r²SCAN+U run on trippkeite copper(II) metaarsenite finished: rigidity modulus = 18 GPa, Young's modulus = 46 GPa
r²SCAN run on Sc₂Ti₆WN₉ [R3m, No. 160] finished: rigidity modulus = 182 GPa, Young's modulus = 449 GPa
r²SCAN+U run on Lu₂Co(SO₄)₂(TeO₃)₂ [P-1, No. 2] finished: rigidity modulus = 28 GPa, Young's modulus = 70 GPa
r²SCAN+rVV10 run on ScHfP₂ [I4₁/amd, No. 141] finished: rigidity modulus = 86 GPa, Young's modulus = 211 GPa